compound	symmetry	functional	heat of formation [eV atom⁻¹]	observed
orthorhombic BaRhIn₂	No. 63	r2SCAN	-0.59	-
orthorhombic Y₆Pd₂In	No. 71	r2SCAN	-0.59	-
hexagonal K₃Bi	No. 194	r2SCAN+rVV10	-0.51	formation enthalpy = -226.5 kJ/mol
orthorhombic YSb₃	No. 25	r2SCAN+rVV10	-0.60	-
orthorhombic VCuSi	No. 62	r2SCAN	-0.32	-
Sr2MnAlS5	P1	r2SCAN	-1.69	-
tetragonal HfPd₇Sb₂	No. 139	r2SCAN	-0.59	-
Na2ZnPt2O6	C2/m	r2SCAN	-1.23	-
cubic K₄UTa₃O₁₂	No. 229	r2SCAN+U	-3.03	-
V4InC2As	P-6m2	r2SCAN	-0.53	-
Ni2SnTe2	P63/mmc	r2SCAN+rVV10	-0.29	-
rhombohedral RbCeIn₂I₆	No. 146	r2SCAN+U	-1.23	-
monoclinic Cs₂CrRhS₄	No. 15	r2SCAN+rVV10	-0.97	-
monoclinic C₂₁H₁₇NO	No. 4	r2SCAN+rVV10	-0.06	-
tetragonal HfVSi	No. 129	r2SCAN	-0.78	-
monoclinic Pd₄AuBi	No. 12	r2SCAN	-0.17	-